First-principles data

With rev-vdW-DF2//r²SCAN+rVV10, we obtain for the reaction SiH2(NEt2)2 → SiH(NEt2)2* + H* (SiH2(NEt2)2 = bis(diethylamino)silane) at a full inhibitor layer of aniline (bound by aniline → C6H6N* + ½ H2; 2.6 per nm²) on clean (110) surface of molybdenum (1.54 nm² cell) (remark: not checked against measurements; a product has no bond to the surface, and might desorb) a reaction energy (from the separated reactants to the adsorbed products) of 0.74 eV. With optB88-vdW//rev-vdW-DF2, we obtain for the reaction Ru(dmbd)(CO)2* → Ru(CO)2* + dmbd* on Ru(0001) (dmbd: 2,3-dimethylbutadiene) (remark: this method puts whole depositions too far uphill) a reaction energy (each species adsorbed separately) of -0.01 eV.